First-principles data

| Crystal | Symmetry | Functional | Result |
|---|---|---|---|
| Pd4Te3S5 | R3 | PBE | ρ<sub>calc</sub> 6.540 g/cc; nearest-neighbor distance averaged over all atoms 2.412 angstrom; length of lattice vector a 8.902 angstrom; c-axis lattice parameter 10.75 angstrom; mean Te–neighbor distance (4 nearest neighbors) 2.639 angstrom; mean S–neighbor distance (4 nearest neighbors) 2.526 angstrom |
| Sr<sub>2</sub>Pb<sub>2</sub>Bi<sub>3</sub>Cl<sub>3</sub> | Cm | PBE | ρ<sub>calc</sub> 6.280 g/cc; nearest-neighbor distance averaged over all atoms 3.052 angstrom; length of lattice vector a 15.88 angstrom; lattice parameter b 4.906 angstrom; c-axis lattice parameter 10.22 angstrom; β (conventional cell) 118.5 ° |
| Ti<sub>2</sub>NbVO<sub>8</sub> | P1 | PBEsol | ρ<sub>calc</sub> 4.809 g/cc; nearest-neighbor distance averaged over all atoms 1.921 angstrom; length of lattice vector a 4.630 angstrom; lattice parameter b 5.493 angstrom; c-axis lattice parameter 5.497 angstrom; mean V–neighbor distance (6 nearest neighbors) 1.962 angstrom |
| InGaAlN<sub>3</sub> | P2<sub>1</sub> | PBEsol | ρ<sub>calc</sub> 5.738 g/cc; nearest-neighbor distance averaged over all atoms 1.944 angstrom; length of lattice vector a 5.662 angstrom; lattice parameter b 5.274 angstrom; c-axis lattice parameter 5.667 angstrom; β (conventional cell) 119.9 ° |
| LiAgTaNbO<sub>6</sub> | C2 | PBE | ρ<sub>calc</sub> 5.976 g/cc; nearest-neighbor distance averaged over all atoms 2.012 angstrom; length of lattice vector a 5.159 angstrom; lattice parameter b 9.798 angstrom; c-axis lattice parameter 5.373 angstrom; β (conventional cell) 97.33 ° |
| Na2BrCl | P4/mmm | PBEsol | ρ<sub>calc</sub> 2.795 g/cc; nearest-neighbor distance averaged over all atoms 2.881 angstrom; mean Cl–neighbor distance (6 nearest neighbors) 2.883 angstrom; mean Br–neighbor distance (6 nearest neighbors) 2.883 angstrom |
| Ti<sub>3</sub>W<sub>2</sub>Si<sub>3</sub> | P6<sub>3</sub>/mcm | r²SCAN | ρ<sub>calc</sub> 8.177 g/cc; nearest-neighbor distance averaged over all atoms 2.546 angstrom; length of lattice vector a 7.390 angstrom; c-axis lattice parameter 5.114 angstrom; mean W–neighbor distance (8 nearest neighbors) 2.597 angstrom |
| CdGeHf<sub>2</sub>Cl<sub>12</sub> | R-3m | rev-vdW-DF2 | ρ<sub>calc</sub> 2.896 g/cc; nearest-neighbor distance averaged over all atoms 2.486 angstrom; length of lattice vector a 12.01 angstrom; c-axis lattice parameter 13.33 angstrom; mean Cd–neighbor distance (6 nearest neighbors) 2.673 angstrom; mean Ge–neighbor distance (6 nearest neighbors) 2.702 angstrom |
| Li<sub>2</sub>TaNbO<sub>6</sub> | R3 | PBEsol | ρ<sub>calc</sub> 6.073 g/cc; nearest-neighbor distance averaged over all atoms 1.931 angstrom; mean Ta–neighbor distance (6 nearest neighbors) 1.993 angstrom; mean Nb–neighbor distance (6 nearest neighbors) 1.992 angstrom |
| Pb8C6SnGe | F-43m | PBE | ρ<sub>calc</sub> 8.533 g/cc; nearest-neighbor distance averaged over all atoms 2.443 angstrom; length of lattice vector a 11.44 angstrom; mean Ge–neighbor distance (4 nearest neighbors) 2.652 angstrom; mean Sn–neighbor distance (4 nearest neighbors) 2.739 angstrom |
| NiIr<sub>3</sub> | Pm-3m | PBE | ρ<sub>calc</sub> 19.09 g/cc; nearest-neighbor distance averaged over all atoms 2.693 angstrom; length of lattice vector a 3.809 angstrom; mean Ir–neighbor distance (12 nearest neighbors) 2.693 angstrom; mean Ni–neighbor distance (12 nearest neighbors) 2.693 angstrom |
| MnFe<sub>3</sub>Co<sub>4</sub>B<sub>4</sub> | Amm2 | PBEsol | ρ<sub>calc</sub> 8.176 g/cc; nearest-neighbor distance averaged over all atoms 2.099 angstrom; length of lattice vector a 4.104 angstrom; lattice parameter b 7.171 angstrom; c-axis lattice parameter 6.921 angstrom; mean Fe–neighbor distance (15 nearest neighbors) 2.443 angstrom |